First-principles data

The N$_{\mathrm{i}}$ (q = 0) defect in Li$_{2}$HfF$_{6}$ [P-31m, #162] (27-atom cell) was studied in r²SCAN (remark: doubtful: a missing or small moment may come from starting with too little spin, or none), where its net magnetic moment of the simulation cell (spin only) equals 1 μ_B and its largest local spin magnetic moment μ$_{spin}$ equals 0.510 μ_B.
Within r2SCAN+rVV10, a neutral Cs vacancy in CsH6AsC2Se2 [C2/c] (48-atom cell) is found to have a net magnetic moment of the simulation cell (spin only) of 0.998 μ_B and a largest local spin magnetic moment μ$_{spin}$ of 0.101 μ_B.
A neutral I-on-Cu antisite in a sheet of CuI (36-atom cell) was studied in optPBE-vdW (remark: doubtful: the moment doesn't fit the electron count, so bands are partly filled on this k-mesh), where its net magnetic moment of the simulation cell (spin only) equals 0.980 μ_B and its largest local spin magnetic moment μ$_{spin}$ equals 0.374 μ_B.
Within r2SCAN+rVV10, the P$_{\mathrm{Se}}$ defect in ordered MoSe$_{0.5}$Te$_{1.5}$ [P2/m, #10] (1 in 4) (remark: doubtful: the moment doesn't fit the electron count, so bands are partly filled on this k-mesh) is found to have a net magnetic moment of the simulation cell (spin only) of 0.555 μ_B and a largest local spin magnetic moment μ$_{spin}$ of 0.094 μ_B.
The Ag$_{\mathrm{Pd}}$ defect (site 3 of 7) in Fe$_{3}$Pd$_{13}$ [Amm2, #38] (1 in 26) was studied in r²SCAN (remark: doubtful), where its net magnetic moment of the simulation cell (spin only) equals 27.86 μ_B.
Within r2SCAN+rVV10, the Zn$_{\mathrm{Na}}$ defect in NaLaTl$_{2}$I$_{6}$ [R3, #146] (1 in 4) is found to have a net magnetic moment of the simulation cell (spin only) of 1 μ_B and a largest local spin magnetic moment μ$_{spin}$ of 0.297 μ_B.
The N$_{\mathrm{O}}$ defect (3-fold site) in orthorhombic CuGeO$_{3}$ [Pmma, #51] (1 in 18) was studied in N12 (remark: not the ground state), where its net magnetic moment of the simulation cell (spin only) equals 4.989 μ_B and its largest local spin magnetic moment μ$_{spin}$ equals 0.588 μ_B.
Within HSE06, the Li$_{\mathrm{i}}$ (q = 0) defect in TlGeVCl$_{6}$ [P312, #149] (27-atom cell) is found to have a net magnetic moment of the simulation cell (spin only) of 7 μ_B.
Within DD-RSH-CAM, the Si$_{\mathrm{P}}$ defect (site 4 of 4) in In$_{3}$Al$_{3}$P$_{4}$As$_{2}$ [P3m1, #156] (1 in 12) (remark: doubtful) is found to have a net magnetic moment of the simulation cell (spin only) of 0.000 μ_B and a largest local spin magnetic moment μ$_{spin}$ of 0.000 μ_B.
Co substituting for Cu in CuGaTi2O6 [R3] (1 in 4) was studied in AM05, where its net magnetic moment of the simulation cell (spin only) equals 2 μ_B and its largest local spin magnetic moment μ$_{spin}$ equals 1.986 μ_B.
The Se$_{\mathrm{V}}$ defect in LuVO$_{4}$ [C2/c, #15] (1 in 4) was studied in SCAN, where its net magnetic moment of the simulation cell (spin only) equals 1 μ_B and its largest local spin magnetic moment μ$_{spin}$ equals 0.237 μ_B.
The As$_{\mathrm{S}}$ defect in Li$_{2}$BaSiSSe$_{3}$ [Cm, #8] (1 in 8) was studied in r2SCAN+D3(BJ), where its net magnetic moment of the simulation cell (spin only) equals 1 μ_B and its largest local spin magnetic moment μ$_{spin}$ equals 0.339 μ_B.
A neutral vacant hydrogen site (Va_H) (9-fold site) in hexagonal erbium trihydride (simulation box of 24 atoms) was studied in HSE06, where its net magnetic moment of the simulation cell (spin only) equals 18.99 μ_B and its largest local spin magnetic moment μ$_{spin}$ equals 2.988 μ_B.
Within r²SCAN, the P$_{\mathrm{Se}}$ defect in Cd$_{3}$Zn$_{3}$S$_{4}$Se$_{2}$ [P-4m2, #115] (1 in 4) (remark: doubtful: the moment doesn't fit the electron count, so bands are partly filled on this k-mesh) is found to have a net magnetic moment of the simulation cell (spin only) of 0.874 μ_B and a largest local spin magnetic moment μ$_{spin}$ of 0.286 μ_B.
Within PBEsol, the V$_{\mathrm{Br}}$ (q = 0) defect in Na$_{2}$HOBr [P2$_{1}$/m, #11] (30-atom cell) (remark: doubtful: the moment doesn't fit the electron count, so bands are partly filled on this k-mesh) is found to have a net magnetic moment of the simulation cell (spin only) of 0.889 μ_B and a largest local spin magnetic moment μ$_{spin}$ of 0.014 μ_B.
The Sb$_{\mathrm{S}}$ defect in 1T-VS$_{2}$ (1 in 18) was studied in rVV10 (remark: doubtful), where its net magnetic moment of the simulation cell (spin only) equals 4.112 μ_B.
Within r²SCAN, the Al$_{\mathrm{Ge}}$ defect in BaB$_{2}$GeO$_{6}$ [R-3, #148] (1 in 7) is found to have a net magnetic moment of the simulation cell (spin only) of 1 μ_B and a largest local spin magnetic moment μ$_{spin}$ of 0.080 μ_B.
Within r2SCAN+rVV10, a neutral Mn vacancy in cotunnite-type MnF2 [Pnma] (24-atom cell) (remark: not the ground state) is found to have a net magnetic moment of the simulation cell (spin only) of 33 μ_B and a largest local spin magnetic moment μ$_{spin}$ of 4.373 μ_B.
The Ir$_{\mathrm{Ti}}$ defect in rutile TiO$_{2}$ (1 in 8) was studied in AM05, where its net magnetic moment of the simulation cell (spin only) equals 0.912 μ_B and its largest local spin magnetic moment μ$_{spin}$ equals 0.515 μ_B.
Within AM05, the Nb$_{\mathrm{Mg}}$ defect in MgO (6.25% Nb) is found to have a net magnetic moment of the simulation cell (spin only) of 3 μ_B and a largest local spin magnetic moment μ$_{spin}$ of 2.206 μ_B.
Within DD-r2SCANH, a neutral Mg vacancy in MgHfO3 [R-3] (70-atom cell) is found to have a net magnetic moment of the simulation cell (spin only) of 2 μ_B.
Within HSE06, the Ag$_{\mathrm{Mn}}$ defect in Li$_{2}$MnSnSe$_{4}$ [I-4, #82] (1 in 4) (remark: doubtful: the k-mesh, or the interpolation on it, may be too coarse) is found to have a net magnetic moment of the simulation cell (spin only) of 4 μ_B.
Within r2SCAN+D3(BJ)-ATM, the V$_{\mathrm{Se}}$ (q = 0) defect (site 3 of 4) in Hf$_{3}$Sn$_{2}$S$_{2}$Se$_{8}$ [P-3m1, #164] (45-atom cell) (remark: doubtful: the moment doesn't fit the electron count, so bands are partly filled on this k-mesh) is found to have a net magnetic moment of the simulation cell (spin only) of 1.406 μ_B and a largest local spin magnetic moment μ$_{spin}$ of 0.222 μ_B.
Within r2SCAN+rVV10, the V$_{\mathrm{Br}}$ (q = 0) defect in MgMnBi$_{2}$S$_{4}$Br$_{2}$ [C2/m, #12] (30-atom cell) (remark: not the ground state; doubtful: the moment doesn't fit the electron count, so bands are partly filled on this k-mesh) is found to have a net magnetic moment of the simulation cell (spin only) of 14.89 μ_B and a largest local spin magnetic moment μ$_{spin}$ of 4.488 μ_B.
The V$_{\mathrm{O}}$ (q = 0) defect in Rb$_{3}$OI [P6$_{3}$/mmc, #194] (30-atom cell) was studied in LAK (remark: doubtful), where its net magnetic moment of the simulation cell (spin only) equals 0.266 μ_B and its largest local spin magnetic moment μ$_{spin}$ equals 0.010 μ_B.
Hf substituting for Ba in BaNiO3 [P63mc] (1 in 6) was studied in optB86b-vdW, where its net magnetic moment of the simulation cell (spin only) equals 1.999 μ_B and its largest local spin magnetic moment μ$_{spin}$ equals 0.464 μ_B.
The Ru$_{\mathrm{Mo}}$ defect in powellite (CaMoO$_{4}$) (1 in 4) was studied in PBEsol+U, where its net magnetic moment of the simulation cell (spin only) equals 2 μ_B and its largest local spin magnetic moment μ$_{spin}$ equals 1.028 μ_B.
The Hf$_{\mathrm{Ga}}$ defect in Ga$_{2}$S$_{2}$Te [I4$_{1}$md, #109] (1 in 16) was studied in r2SCAN+D3(BJ)-ATM, where its net magnetic moment of the simulation cell (spin only) equals 1 μ_B and its largest local spin magnetic moment μ$_{spin}$ equals 0.373 μ_B.
Within PBEsol+SOC, the Pb$_{\mathrm{Al}}$ defect in ZnCrAlS$_{4}$ [Imma, #74] (1 in 4) (remark: doubtful: the moment doesn't fit the electron count, so bands are partly filled on this k-mesh) is found to have a net magnetic moment of the simulation cell (spin only) of 11.11 μ_B, a largest local spin magnetic moment μ$_{spin}$ of 2.772 μ_B and a maximum absolute local orbital moment of 0.025 μ_B.
Within r²SCAN, the Ga$_{\mathrm{Pb}}$ defect in Rb$_{4}$PbBr$_{6}$ [R-3c, #167] (1 in 4) is found to have a net magnetic moment of the simulation cell (spin only) of 1 μ_B and a largest local spin magnetic moment μ$_{spin}$ of 0.389 μ_B.
The Zr$_{\mathrm{i}}$ (q = 0) defect in Na$_{2}$ZrF$_{6}$ [P-31m, #162] (27-atom cell) was studied in PBEsol, where its net magnetic moment of the simulation cell (spin only) equals 2 μ_B and its largest local spin magnetic moment μ$_{spin}$ equals 0.556 μ_B.
The Re$_{\mathrm{Si}}$ defect in Ba$_{3}$SiO$_{5}$ [I4/mcm, #140] (1 in 4) was studied in r²SCAN, where its net magnetic moment of the simulation cell (spin only) equals 1 μ_B.